[PBE+D3] wurtzite AlN (P63mc), +2.4% biaxial strain in the (11-20) plane, other dimensions held: elastic strain energy = 16.93 meV per atom, mean biaxial stress (tension positive) = 10.18 GPa